r2SCAN+rVV10 run on alpha-cristobalite SiO₂ (101) surface carrying 4.9 × 10¹⁴ single silanols/cm², band of the antisymmetric C-H stretch of CH3 bonded to Si (6 modes per cell) at the reacting site before the step O-SiMe3* + ZrCp(NMe2)3 → O-Zr(C5H5)(NMe2)2* + SiMe3(NMe2) (earlier: SiMe3(NMe2) binds at O-H and loses NMe2 as HNMe2), cell area 1.6 nm² (remark: not checked against measurements) finished: infrared intensity I_⊥ (per cell, field perpendicular to the surface plane) = 17 km/mol
DFT-PBEsol run on Si(100)-(2×1) with the dangling bond of each dimer atom saturated by H, band of the C-C stretch of CH bonded to two C and Hf (2 modes per cell) at the reacting site after the step Si-H* + HfCp(NMe2)3 → Si-Hf(C5H5)(NMe2)2* + HNMe2, cell area 1.2 nm² (remark: not checked against measurements; the product may have lower forms) finished: infrared intensity I_⊥ (per cell, field perpendicular to the surface plane) = 0.5 km/mol